Computed values

## Cd5S3Te2 [I-4m2], -1.5% uniaxial strain along [001]
rev-vdW-DF2 results
average volume per atom: 29.8 Å³ per atom

## ZnAg2GeTe2Se2 [P1, triclinic]
mBJ results
calculated band gap: 0.98 eV